Computed values

When the reaction O-H* + MoO2Cl2 → O-MoO2Cl* + HCl at a full inhibitor layer of aniline (bound by aniline + OH* → C6H6N* + H2O; 3.4 per nm²) on amorphous SiO2 with 4.1 OH per nm² (1.45 nm² cell, gas at 10 Pa) is calculated with transition-state theory on ωB97M-V//r2SCAN+rVV10 (remark: not checked against measurements; one patch of a glass that a learned potential made; the slab has a lower form; with estimated vibrations), the Arrhenius activation energy referenced to the adsorbed state at 400 °C is 1.65 eV, the common logarithm of the forward reaction rate coefficient (per second, from the adsorbed state) at 400 °C is 0.0, the lg(k_rev/s⁻¹), T = 400 °C is 3.5 and the log10 γ (γ = reaction probability per collision) at 400 °C is -12.8.